DFT results

- Y6Al2CrN3 (C2/m): HSE06 (remark: not the ground state; doubtful: the cell and its end members may not have kept one structure) mixing enthalpy with respect to R-3m Y2CrN and R-3m Y2AlN -2.106 meV atom⁻¹